First-principles data

formula	symmetry	system	theory	remark	result
reactant complex of the gas-phase ligand exchange Ni(tmeda)Cl2 + Si2H6 → NiH(tmeda)Cl + SiH3SiH2Cl	-	triplet; tmeda: tetramethylethylenediamine	ωB97X-V	-	total Hirshfeld charge on the first reactant's atoms 0.07 e; net spin population on the first reactant's atoms 1.95
wurtzite AlN	P63mc	Ru on Al's site	r2SCAN with HSE06 band edges	less sure for a partly filled d or f shell; the host's gap may be too narrow	transition level above valence band (+2/+1) 1.08 eV; transition level below conduction band (+2/+1) 4.51 eV; transition level above valence band (+1/0) 2.93 eV; transition level below conduction band (+1/0) 2.66 eV; transition level above valence band (0/-1) 3.66 eV; transition level below conduction band (0/-1) 1.94 eV